DFT-PBEsol predicts that monoclinic Nb₈ReWMo₂ (C2/m) has a mean distance from W to its 8 nearest neighbours of 2.763 Å and a mean distance from Re to its 8 nearest neighbours of 2.752 Å. DFT (r2SCAN) predicts that orthorhombic Ta₆MoW₄Co (Imm2) has a mean distance from W to its 8 nearest neighbours of 2.772 Å.